Computed values

Calculations on a complex of Y on the Hf site and Sc on the Hf site in monoclinic HfO2 (charge state -1, total spin 1/2, approximate point group C1) with DD-PBE0 on HSE06 geometries (remark: this charge is never the stable one) yield a total spin-up minus spin-down population of the Hf atoms of -0.03 electrons, a total spin-up minus spin-down population of the O atoms of 1.04 electrons, a total spin-up minus spin-down population of the Sc atoms of -0.01 electrons and a total spin-up minus spin-down population of the Y atoms of 0.00 electrons.